DFT results

Within r2SCAN meta-GGA, Pr2NCl3 [Ibam] is found to have a cell volume per atom of 24 Å³ per atom.
Within r2SCAN meta-GGA, La2Rh3Ge [R-3m] is found to have a cell volume per atom of 19 Å³ per atom.
Within r2SCAN+rVV10, Rb2BaHg2S4 [C2/m] is found to have a cell volume per atom of 30 Å³ per atom.
Within r2SCAN+U+rVV10, RbSrCo2Br8 [P-1] is found to have a cell volume per atom of 33 Å³ per atom.
FeCo7 [Cmmm] was studied in r2SCAN meta-GGA, where its cell volume per atom equals 11 Å³ per atom.
Mg2MnPd6 [P42/mnm] was studied in r2SCAN meta-GGA, where its cell volume per atom equals 15 Å³ per atom.
Within r2SCAN meta-GGA, CsSr4(BO3)3 [Ama2] is found to have a cell volume per atom of 14 Å³ per atom.
Within r2SCAN meta-GGA, YbPd5Ga2 [I4/mmm] is found to have a cell volume per atom of 16 Å³ per atom.
Within r2SCAN+U, AgCu3Cr4O12 [Im-3] is found to have a cell volume per atom of 9 Å³ per atom.
Ge2TeI2 [R-3m] was studied in r2SCAN+rVV10, where its cell volume per atom equals 32 Å³ per atom.
HfPd6Sn [P4/mmm] was studied in r2SCAN meta-GGA, where its cell volume per atom equals 16 Å³ per atom.
RaAl2(CO3)2(OH)4·3H2O [P-1] was studied in r2SCAN+rVV10, where its cell volume per atom equals 9 Å³ per atom.
Rb2Li2NpSe4 [C2/m] was studied in r2SCAN+rVV10, where its cell volume per atom equals 27 Å³ per atom.
CaYPdZn [Amm2] was studied in r2SCAN meta-GGA, where its cell volume per atom equals 24 Å³ per atom.
BaSrYNbO6 [P222] was studied in r2SCAN meta-GGA, where its cell volume per atom equals 15 Å³ per atom.
Within r2SCAN meta-GGA, ScTaCoRu [P4mm] is found to have a cell volume per atom of 16 Å³ per atom.
Within r2SCAN meta-GGA, Sc6WTe2 [P-62m] is found to have a cell volume per atom of 23 Å³ per atom.
Sr2Pt4SnBi3 [P-4m2] was studied in r2SCAN+rVV10, where its cell volume per atom equals 25 Å³ per atom.
Within r2SCAN+U, Ca2CuRuO6 [C2] is found to have a cell volume per atom of 11 Å³ per atom.
C11H9ClO4 [P21] was studied in r2SCAN+rVV10, where its cell volume per atom equals 9 Å³ per atom.
Fr2AgCmBr6 [Fm-3m] was studied in r2SCAN+rVV10, where its cell volume per atom equals 36 Å³ per atom.
NaTc2Br8 [P-1] was studied in r2SCAN+rVV10, where its cell volume per atom equals 28 Å³ per atom.
RbSrRu2O8 [C2/m] was studied in r2SCAN meta-GGA, where its cell volume per atom equals 19 Å³ per atom.
Mg2CrPt9 [P4/mmm] was studied in r2SCAN meta-GGA, where its cell volume per atom equals 15 Å³ per atom.